Simulation summary

r²SCAN's bands fitted to HSE06's (with spin-orbit coupling) predicts that Mg5Bi2Sb8 [I4122] (temperature: 900, bands: hse06, doping: 19) has a HSE06+SOC band gap of the bands used (negative for band overlap) of 1.05 eV.
r2SCAN meta-GGA predicts that CuGeSi3As3 [Cm] has a net magnetic moment μ of 0.00 μB/atom.
r2SCAN meta-GGA gives Tl2CuCdScTe4 [C2/m] a crystal density of 6.87 g/cc, an energy above the convex hull of competing phases of 18 meV/atom and a cohesive energy (E_coh) of 3.14 eV/atom.
r2SCAN meta-GGA predicts that GeWO4 [C2/m] has a crystal density of 8.68 g/cc, an energy above the convex hull of competing phases of 68 meV/atom and a cohesive energy (E_coh) of 5.79 eV/atom.
r²SCAN+rVV10 gives Ra7BaPd2Te2 [P21/m] a crystal density of 5.75 g/cc and a cohesive energy (E_coh) of 3.14 eV/atom.
HSE06 hybrid DFT predicts that LaGa2AlN4 [P3121] has a calculated minimum direct band gap of 3.08 eV.
r2SCAN meta-GGA predicts that Rb2UWSb2O12 [P2] has a crystal density of 5.38 g/cc, an energy above the convex hull of competing phases of 124 meV/atom and a cohesive energy (E_coh) of 5.15 eV/atom.
r²SCAN+U predicts that PbV4O9 [P4/n] (temperature: 300) (remark: without scattering by spins) has a maximum directional κ_L at 300 K from the r2SCAN+U phonon Boltzmann transport equation of 5.09 W/m-K, an average κ_L at 300 K without isotope scattering (r2SCAN+U, phonon BTE) of 4.15 W/m-K, a κ_L along a at 300 K (BTE, r2SCAN+U) of 5.09 W/m-K, a b-axis κ_L at 300 K from the phonon BTE with r2SCAN+U of 5.09 W/m-K and a c-axis lattice thermal conductivity at 300 K from the Boltzmann transport equation with r2SCAN+U of 2.20 W/m-K.
r²SCAN with independent particles and HSE06's gap gives Zn3SnGeTe5 [R3m] a variation of the optical absorption onset with polarisation of 0.03 eV, an electronic contribution to the relative permittivity at the independent-particle level of 13.49, a theoretical maximum solar cell efficiency for a film 30 nm thick of 18.5 % and a linear absorption coefficient at a wavelength of 589 nm of 19.87 per μm.
r2SCAN meta-GGA predicts that Mg5CdS6 [C2/m] has a κ_lat along the a axis at 300 K from the phonon Boltzmann equation in r2SCAN of 4.50 W/m-K, a b-axis lattice thermal conductivity at 300 K from the Boltzmann transport equation with r2SCAN of 4.31 W/m-K, a κ_L,c(300 K) from DFT (r2SCAN) + phonon BTE of 4.73 W/m-K, a Λ at κ_cum/κ_L = 0.5 (r2SCAN phonon BTE, 300 K) of 23.4 nm, an average LTC at 300 K excluding isotope scattering, from r2SCAN Boltzmann transport calculations of 4.50 W/m-K and a fractional four-phonon contribution to the inverse lifetime of heat-carrying phonons at 300 K from Boltzmann transport theory at the r2SCAN level of 12.3 %.
rev-vdW-DF2 gives Ac2O2Te5 [Cmcm] a volume per atom of 29.1 A^3/atom.
HSE06 hybrid DFT predicts that BeAs2 [C2/c] has a calculated minimum direct band gap of 1.01 eV.
the Boltzmann equation for a metal (on r²SCAN's electron-phonon coupling, with PBEsol's spin-orbit correction) gives PdPtCd2 [P4/mmm] (spin-orbit: if heavy) a r2SCAN electron-phonon resistivity at 300 K, SOC-corrected where applicable of 3.88 μΩ·cm, a phonon-limited resistivity at 300 K along the most conductive direction (r2SCAN, with any spin-orbit correction) of 2.81 μΩ·cm, a ρ_max/ρ_min over directions (r2SCAN, SOC-corrected where applicable) of 1.70, a r2SCAN electron mean free path at 300 K, including any spin-orbit correction of 33.1 nm, a Drude momentum relaxation time of electrons at 300 K in r2SCAN, with any spin-orbit coupling correction included of 27.1 fs and a r2SCAN resistivity of a square wire of width 8 nm at 300 K, including any spin-orbit correction of 15.3 μΩ·cm.
r²SCAN+rVV10 gives Bi2AsS2 [C2/m] a net magnetic moment μ of 0.00 μB/atom.
r2SCAN meta-GGA gives Li6Cd5SnSb4 [I-4] an electronic contribution to the dielectric constant of 14.47.
r2SCAN meta-GGA predicts that Ca2Mg(CO3)3 [Pnma] has a ΔE_f of -2.31 eV/atom.
r²SCAN+U gives ordered Sr1.5Ca0.5MnO4 [P4mm] (remark: without scattering by spins) a κ_L along a at 300 K (BTE, r2SCAN+U) of 5.25 W/m-K, a b-axis κ_L at 300 K from the phonon BTE with r2SCAN+U of 5.25 W/m-K, a c-axis lattice thermal conductivity at 300 K from the Boltzmann transport equation with r2SCAN+U of 2.68 W/m-K, a maximum directional κ_L at 300 K from the r2SCAN+U phonon Boltzmann transport equation of 5.25 W/m-K and an average κ_L at 300 K without isotope scattering (r2SCAN+U, phonon BTE) of 4.40 W/m-K.
r2SCAN meta-GGA gives BaZnBi2 [I4/mmm] a rigidity modulus of 21 GPa and a Young's modulus E of 53 GPa.
r2SCAN meta-GGA predicts that SiPO3N(1-11) [P1] has a surface energy per unit area of 1.56 J m⁻².
HSEsol gives Li2Ti3Pd2AuIn3 [I4mm] (remark: the magnetic order is undecided) a maximum magnetic moment on an individual atom of 0.99 μ_B, a saturation magnetisation μ_0M_s of 0.02 T and an energetic preference for ferromagnetism over the lowest-lying alternative ordering of -6 meV per magnetic atom.
r2SCAN meta-GGA predicts that Sc2TeO6 [P42/mnm] (temperature: 300) has a max. principal κ_L (300 K, BTE, r2SCAN) of 19.06 W/m-K, an average LTC at 300 K excluding isotope scattering, from r2SCAN Boltzmann transport calculations of 18.75 W/m-K, a fractional four-phonon contribution to the inverse lifetime of heat-carrying phonons at 300 K from Boltzmann transport theory at the r2SCAN level of 3.0 %, a Λ at κ_cum/κ_L = 0.5 (r2SCAN phonon BTE, 300 K) of 70.8 nm, a κ_lat along the a axis at 300 K from the phonon Boltzmann equation in r2SCAN of 18.23 W/m-K and a b-axis lattice thermal conductivity at 300 K from the Boltzmann transport equation with r2SCAN of 18.23 W/m-K.
HSE06 hybrid DFT gives magnesium oxide [Fm-3m] (temperature: 300, grain: 1) a c-axis κ_l at T = 300 K obtained by solving the BTE at the HSE06 level of 54.38 W/m-K. Experimentally, MgO (Fm-3m) has a thermal conductivity of 36 W/(m K) (approximate value).
r2SCAN meta-GGA predicts that ErZr2TaRu4 [P4/mmm] has a K_0 of 192 GPa.
r²SCAN+rVV10 predicts that rock-salt TaC [Fm-3m] has a ΔE_f of -0.72 eV/atom. As measured, it has a formation enthalpy of -142.7 kJ/mol (cubic, 298 K).
r²SCAN+U gives NaNi2O4 [P21/m] a calculated energy band gap of 0.63 eV.
Boltzmann equation in r²SCAN+U gives Ni5O8 [R-3m] (temperature: 300) (remark: without scattering by spins) a Tr(κ_ph)/3 at 300 K from the phonon Boltzmann equation at the r2SCAN+U level of 29.96 W/m-K, a lattice thermal conductivity κ_l along the lowest-conductivity direction, calculated with r²SCAN+U at 300 K of 12.68 W/m-K and a maximum-to-minimum directional phonon thermal conductivity ratio at 300 K from r²SCAN+U of 3.
r2SCAN meta-GGA gives SmOs4B4 [P42/n] a crystal density of 13.89 g/cc, an energy above the convex hull of competing phases of -27 meV/atom and a D(E_F) of 0.73 per eV per atom.
r²SCAN+rVV10, from the Fermi surface gives ordered Hg0.2Cd0.4Zn0.4 [R-3m] a directionally averaged Drude plasma energy of 8.46 eV.
r2SCAN meta-GGA gives Cu5Zn3FeS9 [P31m] (wavelength: 555, thickness: 200) a b* component in CIE L*a*b* color space of 26, a C* (CIE L*C*h) of 27, a planar-surface α_s of 61 %, a light transmittance τ_v of a layer of thickness 200 nm under daylight illumination of 0.00 %, a spectral width of the hyperbolic region of 0.00 eV and a ΔR between polarizations at 555 nm of 7 points.
r2SCAN meta-GGA gives Sc2RuSn [F-43m] a crystal density of 7.04 g/cc, an energy above the convex hull of competing phases of 136 meV/atom and a cohesive energy (E_coh) of 4.95 eV/atom.
r²SCAN+U predicts that tungsten pentoxide [Pba2] has a calculated energy band gap of 1.12 eV.
BSE on r²SCAN gives Cu3Mg2SbO6 [R-3c] a linear dichroism in O K-edge XAS of 1.60 Mb and a redshift of the first oxygen K-edge peak from the conduction band onset by the Bethe-Salpeter equation of -0.3 eV.